Relaxed structures from a DFT study of CH2OH adsorbed on Al-terminated NiAl(100)

They can include metastable forms and reference structures, such as a clean host or a free molecule. Learned potentials proposed many of the starting structures, and made any amorphous part.

A slab (Al48CH3Ni36O), relaxed in rev-vdW-DF2 with the first 48 atoms held:
89
Lattice="10.3862 0 0 -3.9947 9.5872 0 0 0 25" pbc="T T F"
Al 1.997 0.4 6
Al 5.992 1.198 6
Al -0.399 1.997 6
Al 3.595 2.796 6
Al 7.59 3.595 6
Al 1.198 4.394 6
Al 5.193 5.193 6
Al -1.198 5.992 6
Al 2.796 6.791 6
Al 6.791 7.59 6
Al 0.399 8.389 6
Al 4.394 9.188 6
Ni 0 0 7.44
Ni 3.995 0.799 7.44
Ni 7.989 1.598 7.44
Ni 1.598 2.397 7.44
Ni 5.593 3.196 7.44
Ni -0.799 3.995 7.44
Ni 3.196 4.794 7.44
Ni 7.19 5.593 7.44
Ni 0.799 6.392 7.44
Ni 4.794 7.19 7.44
Ni -1.598 7.989 7.44
Ni 2.397 8.788 7.44
Al 1.997 0.4 8.881
Al 5.992 1.198 8.881
Al -0.399 1.997 8.881
Al 3.595 2.796 8.881
Al 7.59 3.595 8.881
Al 1.198 4.394 8.881
Al 5.193 5.193 8.881
Al -1.198 5.992 8.881
Al 2.796 6.791 8.881
Al 6.791 7.59 8.881
Al 0.399 8.389 8.881
Al 4.394 9.188 8.881
Ni 0 0 10.321
Ni 3.995 0.799 10.321
Ni 7.989 1.598 10.321
Ni 1.598 2.397 10.321
Ni 5.593 3.196 10.321
Ni -0.799 3.995 10.321
Ni 3.196 4.794 10.321
Ni 7.19 5.593 10.321
Ni 0.799 6.392 10.321
Ni 4.794 7.19 10.321
Ni -1.598 7.989 10.321
Ni 2.397 8.788 10.321
Al 1.997 0.403 11.775
Al 5.958 1.191 11.77
Al -0.407 1.997 11.777
Al 3.585 2.776 11.777
Al 7.583 3.625 11.765
Al 1.206 4.358 11.766
Al 5.204 5.21 11.775
Al -1.193 5.998 11.776
Al 2.827 6.796 11.766
Al 6.788 7.59 11.761
Al 0.402 8.383 11.774
Al 4.396 9.197 11.776
Ni 7.909 1.652 13.192
Ni 5.574 3.212 13.215
Ni 3.218 4.775 13.212
Ni 0.873 6.335 13.176
Ni 3.948 0.752 13.317
Ni 1.58 2.341 13.316
Ni -0.804 4.005 13.253
Ni 7.211 5.638 13.297
Ni 4.824 7.225 13.306
Ni -1.628 8.018 13.25
Ni 2.401 8.785 13.262
Ni -3.958 9.57 13.266
Al 5.954 1.207 14.615
Al -0.479 1.992 14.59
Al 3.604 2.804 14.621
Al 7.569 3.627 14.623
Al 1.219 4.367 14.614
Al 5.189 5.186 14.628
Al -1.122 6.013 14.608
Al 2.824 6.772 14.617
Al 6.798 7.597 14.64
Al 0.417 8.301 14.589
Al 4.383 9.267 14.592
Al 1.995 0.405 14.745
O -3.294 8.118 16.473
C -2.39 9.325 16.642
H 7.256 7.443 17.16
H -1.489 8.965 17.161
H 1.052 0.425 17.3

A slab (Al48CH3Ni36O), relaxed in rev-vdW-DF2 with the first 48 atoms held:
89
Lattice="10.3862 0 0 -3.9947 9.5872 0 0 0 25" pbc="T T F"
Al 1.997 0.4 6
Al 5.992 1.198 6
Al -0.399 1.997 6
Al 3.595 2.796 6
Al 7.59 3.595 6
Al 1.198 4.394 6
Al 5.193 5.193 6
Al -1.198 5.992 6
Al 2.796 6.791 6
Al 6.791 7.59 6
Al 0.399 8.389 6
Al 4.394 9.188 6
Ni 0 0 7.44
Ni 3.995 0.799 7.44
Ni 7.989 1.598 7.44
Ni 1.598 2.397 7.44
Ni 5.593 3.196 7.44
Ni -0.799 3.995 7.44
Ni 3.196 4.794 7.44
Ni 7.19 5.593 7.44
Ni 0.799 6.392 7.44
Ni 4.794 7.19 7.44
Ni -1.598 7.989 7.44
Ni 2.397 8.788 7.44
Al 1.997 0.4 8.881
Al 5.992 1.198 8.881
Al -0.399 1.997 8.881
Al 3.595 2.796 8.881
Al 7.59 3.595 8.881
Al 1.198 4.394 8.881
Al 5.193 5.193 8.881
Al -1.198 5.992 8.881
Al 2.796 6.791 8.881
Al 6.791 7.59 8.881
Al 0.399 8.389 8.881
Al 4.394 9.188 8.881
Ni 0 0 10.321
Ni 3.995 0.799 10.321
Ni 7.989 1.598 10.321
Ni 1.598 2.397 10.321
Ni 5.593 3.196 10.321
Ni -0.799 3.995 10.321
Ni 3.196 4.794 10.321
Ni 7.19 5.593 10.321
Ni 0.799 6.392 10.321
Ni 4.794 7.19 10.321
Ni -1.598 7.989 10.321
Ni 2.397 8.788 10.321
Al 1.986 0.383 11.775
Al 5.986 1.232 11.77
Al -0.392 1.966 11.766
Al 3.61 2.813 11.777
Al 7.597 3.595 11.774
Al 1.235 4.401 11.766
Al 5.19 5.192 11.775
Al -1.202 5.985 11.776
Al 2.794 6.798 11.777
Al 6.789 7.592 11.761
Al 0.37 8.384 11.765
Al 4.387 9.183 11.777
Ni 3.972 0.809 13.216
Ni 1.624 2.383 13.213
Ni -0.718 3.948 13.175
Ni 2.316 8.841 13.193
Ni 7.995 1.594 13.262
Ni 5.618 3.256 13.316
Ni 3.24 4.832 13.316
Ni 7.152 5.608 13.25
Ni 0.787 6.391 13.254
Ni 4.824 7.163 13.267
Ni -1.632 7.952 13.297
Ni 6.371 9.545 13.308
Al 2.002 0.406 14.628
Al 5.969 1.23 14.615
Al -0.371 1.979 14.617
Al 3.592 2.785 14.621
Al 7.679 3.612 14.589
Al 1.231 4.385 14.614
Al -1.188 5.913 14.608
Al 2.771 6.866 14.591
Al 6.788 7.579 14.64
Al 0.362 8.396 14.623
Al 4.316 9.168 14.593
Al 5.187 5.192 14.743
O 6.419 7.106 16.473
C 5.655 5.804 16.641
H 6.339 5.112 17.156
H 7.097 7.223 17.166
H 4.811 6.046 17.303
